SiH adlayer on the Si/Ti-terminated C54-TiSi2(131) surface (a < b < c), slab cell with a surface area of 1.11 nm² by RPBE//rev-vdW-DF2 (remark: not checked against measurements; at best metastable in rev-vdW-DF2) => average formation energy per adsorbate at a coverage of 10.9 nm⁻², relative to gas-phase SiH4 and H2 -0.14 eV
layer of adsorbed O atoms on Ni/Si-terminated NiSi(010) (lattice parameters b < a < c), slab cell with a surface area of 1.16 nm² by optB88-vdW//rev-vdW-DF2 (remark: not checked against measurements; the surface itself rearranges; at best metastable in rev-vdW-DF2; may be far too high, as forms that rebuild the surface were set aside) => average formation energy per adsorbed species at 17.3 per square nanometre, relative to O2 in the gas phase -3.28 eV
CH adsorbed on Ir(211), slab cell with a surface area of 1.09 nm² by r2SCAN+rVV10//rev-vdW-DF2 => average formation energy per adsorbate at a coverage of 0.9 nm⁻², relative to gas-phase CH4 and H2 0.45 eV, average formation energy per adsorbate at a coverage of 3.7 nm⁻², relative to gas-phase CH4 and H2 0.49 eV, average formation energy per adsorbate at a coverage of 5.5 nm⁻², relative to gas-phase CH4 and H2 0.53 eV, average formation energy per adsorbate at a coverage of 7.3 nm⁻², relative to gas-phase CH4 and H2 0.63 eV, average formation energy per adsorbate at a coverage of 9.1 nm⁻², relative to gas-phase CH4 and H2 0.76 eV, average formation energy per adsorbate at a coverage of 11.0 nm⁻², relative to gas-phase CH4 and H2 0.89 eV
NH-covered Si-terminated CoSi2(111), slab cell with a surface area of 1.12 nm² by RPBE//rev-vdW-DF2 (remark: not checked against measurements; the surface itself rearranges; at best metastable in rev-vdW-DF2; lies above a mixture of thinner and denser layers in rev-vdW-DF2) => average formation energy per adsorbate at a coverage of 13.5 nm⁻², relative to gas-phase NH3 and H2 0.63 eV